FeCo₂Ni₄ intermetallic (R-3m)
functional: EAM (force field)
remark: without LO-TO splitting
highest Γ-point phonon frequency: 310 1/cm